Simulation summary

4H-SiC (P63mc) with As on 2.08% of the C sites (1.0×10²¹ cm⁻³) (periodic array of neutral dopants, site beside 4 Si (hexagonal), at the undoped r2SCAN lattice, site symmetry 3m, no spin-orbit coupling) was studied in LAK on r2SCAN geometries (remark: the same calculation in HSE06 missed its lab check; another form is close in energy, and other methods may prefer it; the Fermi level is uncertain), where its height of the Fermi level above the valence band top equals 3.157 eV.
Within TASK on r2SCAN geometries, Si (Fd-3m) with As on 0.781% of the Si sites (3.9×10²⁰ cm⁻³) (periodic array of neutral dopants, at the undoped r2SCAN lattice, no spin-orbit coupling) (remark: the same calculation in HSE06 missed its lab check) is found to have a height of the Fermi level above the valence band top of 1.164 eV, an optical effective mass of the conduction electrons of 0.325 m₀ and a bare free-carrier plasmon energy of 1.28 eV.